{"compound": "Mg4SSeTe2", "space_group": "P-42m, No. 111", "system": "-0.5% (001) biaxial strain", "method": "SCAN", "calculated band gap [eV]": 2.23}
{"compound": "Sn3Si5", "space_group": "Cmm2, No. 35", "system": "+2% uniaxial deformation along [100]", "method": "SCAN", "remark": "doubtful: so small a gap may close between the k-points", "calculated band gap [eV]": 0.09}
{"compound": "Zn2SSe", "space_group": "P-4m2, No. 115", "method": "GW (G0W0@PBE)", "calculated band gap [eV]": 2.61}
{"compound": "CuZrWO6", "space_group": "P42nm, No. 102", "method": "HSE06", "remark": "doubtful: the step to a band edge, which was taken from another method's bands, may not hold here", "calculated band gap [eV]": 2.74}
{"compound": "HfTa2N3", "space_group": "P-3m1, No. 164", "method": "AM05", "calculated band gap [eV]": 0.00}
{"compound": "Sr2MnO4", "space_group": "I4/mmm", "method": "HSE06", "calculated band gap [eV]": 2.39}
{"compound": "GaAlN2", "space_group": "P3m1", "system": "P3m1 order with 50% unlike pairs", "method": "HSE06@PBE", "calculated band gap [eV]": 4.22}
{"compound": "Mo3VSe8", "space_group": "Pmm2, No. 25", "system": "[001]–[010] shear strain: +4.5%", "method": "MS2", "calculated band gap [eV]": 0.00}
{"compound": "Cd2OS", "space_group": "P3m1, No. 156", "system": "+1.2% (0001) biaxial strain", "method": "PW91", "calculated band gap [eV]": 0.00}
{"compound": "HfZr3O8", "space_group": "Pmm2, No. 25", "system": "+1% (010) biaxial strain", "method": "HSE06@PBE", "calculated band gap [eV]": 6.14}
{"compound": "Pb3Tl2O5F2", "space_group": "I4/mmm, No. 139", "system": "constrained to the Pb3In2O5F2 lattice", "method": "HSE06", "calculated band gap [eV]": 1.31}
{"compound": "CdTe", "system": "-0.5% uniaxial deformation along [111]", "method": "B3LYP", "calculated band gap [eV]": 1.89, "expt.": "unstrained CdTe (zincblende, F-43m): band gap = 1.56 eV (300 K)"}